Compound	Symmetry	Method	Result
Y2Zn2Ga	Cmmm	r2SCAN	n(Y 4d) per atom summed over filled states 2.4; Y 4d-band center vs. E_F (occupied states) -1.90 eV; n(Zn 3d) per atom summed over filled states 9.9; Zn 3d-band center vs. E_F (occupied states) -7.40 eV; n(Ga 4s) per atom summed over filled states 1.3; Ga 4s-band center vs. E_F (occupied states) -6.21 eV
tetragonal UNpSbN₂	I4mm	r2SCAN	n(U 6d) per atom summed over filled states 2.0; U 6d-band center vs. E_F (occupied states) -4.05 eV; n(U 5f) per atom summed over filled states 2.7; U 5f-band center vs. E_F (occupied states) -1.61 eV; n(Np 6d) per atom summed over filled states 1.9; Np 6d-band center vs. E_F (occupied states) -3.79 eV
FeCoRuAl	F-43m	r2SCAN	n(Fe 3d) per atom summed over filled states 6.5; Fe 3d-band center vs. E_F (occupied states) -3.04 eV; n(Co 3d) per atom summed over filled states 7.9; Co 3d-band center vs. E_F (occupied states) -1.92 eV; n(Ru 4d) per atom summed over filled states 7.7; Ru 4d-band center vs. E_F (occupied states) -2.40 eV
hexagonal Ni₂HfSn	P6₃/mmc	r2SCAN	n(Sn 5p) per atom summed over filled states 3.1; Sn 5p-band center vs. E_F (occupied states) -3.81 eV
orthorhombic Co₆Ga₅Al	Cmmm	r2SCAN	n(Co 3d) per atom summed over filled states 8.0; Co 3d-band center vs. E_F (occupied states) -1.80 eV; n(Ga 4s) per atom summed over filled states 1.0; Ga 4s-band center vs. E_F (occupied states) -7.80 eV; n(Ga 4p) per atom summed over filled states 2.4; Ga 4p-band center vs. E_F (occupied states) -4.59 eV
hexagonal DyPtAs	P6₃/mmc	r2SCAN	n(As 4p) per atom summed over filled states 3.8; As 4p-band center vs. E_F (occupied states) -3.98 eV
LaRhZn	P-62m	r2SCAN	n(La 5d) per atom summed over filled states 2.4; La 5d-band center vs. E_F (occupied states) -2.42 eV; n(La 4f) per atom summed over filled states 0.2; La 4f-band center vs. E_F (occupied states) -1.90 eV; n(Rh 4d) per atom summed over filled states 8.5; Rh 4d-band center vs. E_F (occupied states) -2.29 eV
hexagonal La₇Ir₅In₆Ge₃	P-6	r2SCAN	n(Ge 4p) per atom summed over filled states 2.9; Ge 4p-band center vs. E_F (occupied states) -2.50 eV
triclinic C₁₄H₁₅NO₄	P-1	r²SCAN+rVV10	n(N 2p) per atom summed over filled states 3.3; band center ε_2p − E_VBM of occupied N states -5.65 eV
monoclinic PdGeO₄	C2/m	r²SCAN+rVV10	n(Pd 4d) per atom summed over filled states 7.9; band center ε_4d − E_VBM of occupied Pd states -3.59 eV; n(Ge 4s) per atom summed over filled states 0.7; band center ε_4s − E_VBM of occupied Ge states -7.27 eV; n(Ge 4p) per atom summed over filled states 0.9; band center ε_4p − E_VBM of occupied Ge states -4.63 eV
tetragonal NiPt₅Ag₂	I4/mmm	r2SCAN	n(Ni 3d) per atom summed over filled states 8.7; Ni 3d-band center vs. E_F (occupied states) -2.16 eV; n(Pt 5d) per atom summed over filled states 9.0; Pt 5d-band center vs. E_F (occupied states) -3.24 eV; n(Ag 4d) per atom summed over filled states 9.8; Ag 4d-band center vs. E_F (occupied states) -4.42 eV
rhombohedral LuBi₃O₆	R-3	r2SCAN	n(Lu 5d) per atom summed over filled states 1.2; band center ε_5d − E_VBM of occupied Lu states -3.22 eV; n(Lu 4f) per atom summed over filled states 14; band center ε_4f − E_VBM of occupied Lu states -2.10 eV; n(Bi 6s) per atom summed over filled states 1.7; band center ε_6s − E_VBM of occupied Bi states -8.27 eV